Calculated properties

## Hf<sub>4</sub>ZnGaC<sub>2</sub> (space group P-6m2, no. 187)
HSE06 results
DOS within ~0.2 eV of E<sub>F</sub>: 0.334 states/eV per atom